Simulation summary

Rb2BrI [P4/mmm], (110) surface, 17.7 Å film / DFT-PBEsol / average distance from each atom to its closest neighbor: 3.478 angstrom / vertical distance between the film's topmost and bottommost nuclei: 14.56 angstrom / minimum interatomic distance: 3.372 angstrom
rutile WO2(100) slab, 12.5 Å slab / WC / near-Fermi-level density of states (DOS, window half-width ≈ 0.2 eV): 0.289 states/eV per atom
AlInGa2O6 [#8] / r2SCAN+D3(BJ) (remark: doubtful) / hole conductivity effective mass (directional harmonic mean): 0.891 m_e
GeBiSbTe4 [#160], sheet, layer count 1 / hybrid DFT (HSE06) / calculated band gap Eg: 0.49 eV; vs experimental value: bulk GeBiSbTe4 (trigonal, R-3m): band gap = 0.2 eV
Tl2O, nitrogen replacing oxygen in a sheet, 11.1% N-doped / DFT (r2SCAN) / separation of the outermost nuclei along the surface normal: 3.047 angstrom / average distance from the dopant site to its 6 nearest neighbors: 2.544 angstrom / per-atom area change ΔA/A0: 0.879 %
CsICl2 [#166], neutral missing chlorine atom, 32-atom simulation cell / DFT (LDA) / mean radial displacement of the defect's first coordination shell (positive outward): -0.147 angstrom / maximum atomic displacement in the host lattice: 0.147 angstrom
Ga2AlN3 [#8], carbon replacing nitrogen (site 4 of 6), 8.33% C-doped / PBE+D3(BJ) (remark: doubtful) / net μ_spin per cell: 0.101 μB / max. atomic spin moment ms: 0.018 μB
Mo3InTe3 [P63/m], (0001) surface, 11.5 Å film / PET-OMAD-S (machine-learned potential) / surface energy γ: 0.87 J/m2
MgZnSi2N4 [#4], neutral missing nitrogen atom (site 4 of 4), 32-atom simulation cell / HSE06@PBE / calculated widest gap in the density of states around EF: 1.959 eV / calculated HOMO-LUMO gap: 1.234 eV / net μ_spin per cell: 1 μB / max. atomic spin moment ms: 0.142 μB
CsCl-type TlI [Pm-3m], (110) surface, 8.9 Å film / DFT-PBEsol / ionization potential (IP): 5.36 eV; vs experimental value: TlI (Cmcm): ionisation energy = 5.6 eV (p-type)
TaAl3 [#65], hafnium replacing tantalum, 1 out of 9 / DFT (r2SCAN) / a: 5.467 angstrom / lattice parameter b: 8.347 angstrom / c: 2.856 angstrom / average distance from the dopant site to its 12 nearest neighbors: 2.880 angstrom / change in average atomic volume: 0.850 %
C40 VSi2(0001) slab, 6.3 Å slab / DFT-PBEsol / surface energy γ: 2.39 J/m2